[transition-state theory on HSE06-D3(BJ)//r2SCAN+rVV10] amorphous TiO2 with 4.1 OH per nm², reaction C6H11O* + H2 → C6H12O + H* at a full inhibitor layer of 3-hexyne (bound by hexyne + H* → C6H11*; 2.7 per nm²), 1.46 nm² cell, gas at 10 Pa (remark: r2SCAN+rVV10 missed its lab check on layers' densities and losses; one patch of a glass that a learned potential made): activation energy for reaction out of the adsorbed state from the Arrhenius equation at 250 °C = 1.53 eV, log10(k/s⁻¹) from the adsorbed state at 250 °C = -4.7, log10 of the rate constant of the reverse reaction in s⁻¹ at 250 °C = 10.6, Arrhenius-form activation energy for release of the gaseous product from the surface at 250 °C = 0.85 eV, base-10 logarithm of the product desorption rate constant in s⁻¹ at 250 °C = 9.9, lg of the reactive collision probability at the surface at 250 °C = -18.2
[transition-state theory on rev-vdW-DF2//r2SCAN+rVV10] a-Al2O3 (7.2 OH/nm²), reaction O-H* + GaMe3 → O-GaMe2* + CH4 (GaMe3 = trimethylgallium), A = 1.11 nm², P = 10 Pa (remark: this method missed its lab check on sticking probabilities; one patch of a glass that a learned potential made; the slab has a lower form): log10 of the rate constant of the reverse reaction in s⁻¹ at 250 °C = -3.3, lg of the reactive collision probability at the surface at 250 °C = 0.0
[r²SCAN] 4H-SiC (P63mc), interstitial Ge, in the lowest form on its migration path (remark: a rival form or path lies close; not checked against measurements): algebraically smallest eigenvalue of Pij, the elastic dipole tensor, in the +2 charge state with EF at the valence-band edge (positive if the crystal expands) = 20.0 eV, intermediate principal value of the elastic dipole tensor (positive = expansive) for charge state +2, Fermi level at the VBM = 20.2 eV, largest principal value of the elastic dipole tensor in charge state +2 with the Fermi level at the VBM (positive for lattice expansion) = 22.5 eV
[r2SCAN+rVV10] porous organosilicate glass (SiCOH) with two methyl groups to three Si (modelled as Si27C18O45H54), reaction Si-O + H2O → Si-OH + H-O of one molecule with one Si-O bond, at one 1.63 Å bond picked as typical, with the attacked Si bonded to 3 O and 1 C, and the leaving O to 2 Si at an angle of 133° to the bond, with the molecule beside it, before it reacts (remark: the glass is a bond-switching model): Si···O separation of the attacked centre and the leaving atom = 1.64 Å, d(Si–O) between the attacked atom and the O from the molecule = 3.67 Å, O(molecule)–H(transferred) distance = 0.97 Å, d(O_leaving–H_transferred) = 3.32 Å
[rev-vdW-DF2] elementary step CHCHO* + * → CHCO* + H* on Rh(211): r(C···H) of the scissile bond in the transition structure = 1.37 Å, absolute value of the transition-state imaginary frequency, frozen slab = 730 cm-1, net Bader charge of the adsorbate at the transition state = -0.55 e, ZPE correction to the forward barrier = -0.20 eV
[RPBE on rescaled rev-vdW-DF2 geometries] In_Si in NiSi2(111) (Si-terminated, top-plane site) (remark: the same calculation in rev-vdW-DF2 missed its lab check on pure metals): energy change on replacing one silicon atom with indium drawn from gaseous InH3 less 3/2 H2, the removed atom going to solid silicon = -1.82 eV, E_seg (vs. equivalent site 4.6 Å deep, negative when this site is preferred) = -1.07 eV
[HSE06 on r2SCAN geometries] amorphous In-Ga-Zn-O (In:Ga:Zn = 3:1:1), In atom (bonded to 5 O; 3.37 Å from the defect) at an O vacancy holding one H (charge -1; as H on metal; the missing O was bonded to 2 In and 1 Zn; nearest metals Ga at 1.1 Å, Zn at 1.8 Å, Zn at 2.0 Å, In at 3.3 Å and Zn at 3.4 Å) (remark: such values missed their lab check, which had only other elements; a learned potential made the glass; it may ionize in a larger cell; metals trap two of the electrons, and in HSE06 such forms are almost never as stable as charge +1): C_Q(¹¹⁵In) = 235 MHz
[r2SCAN+rVV10] clean RuAl(110) surface after uptake of 1.0 H atoms/nm², A = 1.00 nm² per surface cell (remark: from a provisional projection; r2SCAN+rVV10's magnetism here may be an artefact): ⟨ICOHP⟩ of H–Ru bonds, added H bound to 2 Ru = -1.90 eV, mean hydrogen–ruthenium bond order (ICOBI) for added hydrogen bound to 2 Ru = 0.27